Calculated properties

Compound & Space group & Case & Functional & Remark & Result \\
\hline
zinc(II) selenide & - & interstitial H atom (H_i), +1 charge state, excluding phonon scattering by free carriers & PBEsol (partly with r²SCAN force constants) + T-matrix and Boltzmann transport & the same calculation in r2SCAN missed its lab check on dopants that give free carriers; the defect's scattering is probably a little low; rough, as an atom is too loosely held to be harmonic & κ_lat(300 K) at a defect concentration of 1×10¹⁷ cm⁻³ 18.1 W/mK; lattice thermal conductivity (LTC) with 1 × 10^18 defects/cm^3 at T = 300 K 17.8 W/mK; lattice thermal conductivity at 300 K for a defect concentration of 1 × 10¹⁹ cm⁻³ 15.5 W/mK; phononic thermal conductivity at 300 K with 1 × 10²⁰ defects per cubic centimeter 9.82 W/mK; κ_L at 300 K with 1 × 10²¹ defects/cm³ 3.94 W/mK \\
SiBrN(CH3)2* decomposition to SiN(CH3)2* + Br* on the Si termination of C49-TiSi2(021) in the a < c < b cell setting & - & - & rev-vdW-DF2 & not checked against measurements & ΔE of reaction with adsorbates at infinite separation -0.54 eV \\
amorphous gallium zinc oxide with an atomic Ga:Zn ratio of 1:5 & - & O atom (bonded to 2 Ga and 1 Zn at 1.83 to 2.02 Å), non-defective cell, melt-quench realization 4 & r²SCAN with semicore states & such values missed their lab check; a learned potential made the glass; the sign means little, as η is near 1 & ¹⁷O C_Q -4.68 MHz \\
β-gallium(III) oxide & C2/m & Mg–Sn complex (Mg_Ga–Sn_Ga), charge +1, spin 1/2, on the Ga site with 6 O at a mean 2.00 Å and the Ga site with 6 O at a mean 2.00 Å, about C1 symmetry, nucleus: O with 3 Ga at 1.84 to 1.96 Å, 3.03 Å from the atom with the most spin & DD-PBE0 on HSE06 geometries & - & ¹⁷O isotropic hyperfine coupling constant -4.10 MHz; A_dip(¹⁷O) (A∥ = A_iso + 2A_dip) -3.92 MHz; electric quadrupole interaction constant eQV_zz/h of O-17 4.73 MHz; spin-up minus spin-down electron count in the atom's Voronoi cell 0.020 electrons \\
hydroxylated (-111) surface of monoclinic HfO2 with 2.3 terminal OH/nm² and 2.3 bridging OH/nm² & - & band of the torsion of OH bonded to Hf (mixed with the Hf-O stretch of OH bonded to Hf; motion of the slab's own bonds; 3 modes per cell) at the reacting site before the step O-H* + HfI4 → O-HfI3* + HI, A_cell = 1.3 nm² & rev-vdW-DF2 & not checked against measurements; less sure, as it couples to atoms that were held & absolute IR intensity A per cell (E-field perpendicular to the surface) 18 km/mol \\
Si2H6* scission to SiH3SiH2* + H* over Ni-terminated δ-phase Ni2Si (100) (lattice axes b < a < c) carrying 5.7 preadsorbed CO per nm² & - & lateral cell area: 1.05 nm² & harmonic transition-state theory on r²SCAN+rVV10//rev-vdW-DF2 & the same calculation in rev-vdW-DF2 missed its lab check on clean surfaces' barriers; an adsorbate has partly split; it may split as it lands & log10 k_fwd (s⁻¹) at 200 °C 12.2; log10 k_fwd (s⁻¹) at 300 °C 12.4; log10 k_fwd (s⁻¹) at 400 °C 12.6 \\
amorphous InGaZnO_x (In/Ga/Zn molar ratio 3/1/2) & - & O atom (neighbours Zn at 1.98 Å (which has 4 O), Zn at 2.08 Å (4 O), In at 2.14 Å (3 O), In at 2.21 Å (6 O); 3.0 Å from the defect) at an O vacancy holding one H (charge 0; as H on metal; the missing O was bonded to 2 In and 1 Ga; nearest metals Ga at 1.8 Å, In at 2.4 Å, In at 2.5 Å, Ga at 3.1 Å and Zn at 3.2 Å) & LAK on r²SCAN geometries & not checked against measurements; a learned potential made the glass; it may ionize in a larger cell; this form is never the stable one in HSE06 & one-third of the trace of the ¹⁷O hyperfine tensor -40.1 MHz; principal ¹⁷O HFCC (smallest in magnitude) -31.4 MHz; oxygen-17 principal hyperfine parameter A of intermediate magnitude -31.7 MHz; largest-magnitude ¹⁷O A-tensor principal component -57.2 MHz \\
amorphous SiOₓ with x = 1.75 (modelled as Si40O70) & - & one He atom, at one cell's lowest site, centred 3.13 Å from the nearest atom of the undisturbed glass, closest contact He to O 3.12 Å, at rest & r²SCAN+rVV10 & the glass is a bond-switching model & guest harm. vib. freq. (highest, glass fixed) 100 cm-1; 2nd highest harmonic frequency from the guest-only partial Hessian 90 cm-1; guest harm. vib. freq. (3rd highest, glass fixed) 70 cm-1 \\
(101)-oriented α-cristobalite SiO2 with a single-silanol surface concentration of 4.9 × 10¹⁴ cm⁻² & - & N atom (in C4H13N2O3Si; bonded to 2 C and Si; accepting an H bond from O) of the adsorbed product of the step O-SiH(NMe2)2* + O3 → O-Si(NMe2)2(OOOH)* (earlier: SiH(NMe2)3 binds at O-H and loses NMe2 as HNMe2), at a coverage of 0.61/nm² & PBEsol ΔSCF on r²SCAN+rVV10 geometries & not checked against measurements; the product may have lower forms & N 1s binding energy shift with respect to N bound to 2 C and one Si in gaseous tris(dimethylamino)silane 0.84 eV \\
AlSb (space group F-43m) doped with 5.4×10²⁰ cm⁻³ S occupying 3.12% of the Sb sublattice & - & r2SCAN+rVV10 cell dimensions of the dopant-free crystal, periodic dopants in the neutral charge state, local point group -43m & DFT-r2SCAN & not checked against measurements & average S nearest-neighbor distance 2.515 angstrom; displacement Δr of S relative to the host lattice site 0.00 angstrom; mean nearest-neighbour distance at the substitution site in the pristine host 2.667 angstrom \\
a-Nb2O5 & - & reaction Nb-O + HCl → Nb-Cl + H-O of one molecule with one Nb-O bond, bond selected as typical, Nb–O distance 1.9 Å, first shell of 6 O for the attacked Nb and 3 Nb for the leaving O, Nb–O–Nb angles involving the bond 106°, 131° & rev-vdW-DF2 on r²SCAN+rVV10 geometries & the same calculation in r2SCAN+rVV10 missed its lab check on reaction energies; a learned potential made the glass; other bonds change too; the search is unsure in glasses with a metal; the molecule falls apart with no barrier; the attacked bond doesn't fully break; includes a lasting rearrangement of the glass & reaction energy relative to the gas-phase molecule and the pristine glass (negative = exothermic) 0.28 eV \\
gas-phase dissociative ionization e⁻ + MnCp(CO)(SMe2) → Mn(CO)(SMe2) + Cp⁺ + 2 e⁻ & - & - & B2GP-PLYP-D3(BJ)//ωB97X-D3(BJ) & not checked against measurements; spin-contaminated & thermodynamic threshold energy at 0 K 12.21 eV \\